Formula  Symmetry  System  Theory  Magnetic-ion share of the DOS at whichever edge of that gap has the smaller share [%]
KAgFeTe2  I-4m2  double counting: following, kelvin: 600  PBEsol+DMFT at 600 K  0.0
Ba2La2MnW2O12  R-3m  -  PBEsol+DMFT at 600 K  1